Within r2SCAN meta-GGA, calcium copper arsenide (CaCu2As2) [I4/mmm, no. 139] is found to have a bulk resistivity times mean free path along the axis where the product is largest of 19.2 ×10⁻¹⁶ Ω m².
Within r2SCAN meta-GGA, scandium platinum aluminum silicide (Sc2Pt4AlSi) [Amm2, no. 38] is found to have an imaginary part of the dielectric constant due to interband transitions at 3 eV of 15 and an imaginary part of the dielectric constant due to interband transitions at 5 eV of 11.